compound & symmetry & theory & formation enthalpy [eV atom⁻¹] \\
\hline
Cr4Rb3O12 & R3 & r2SCAN+U & -1.94 \\
BaAs2O6 & I4_122 & r2SCAN & -1.81 \\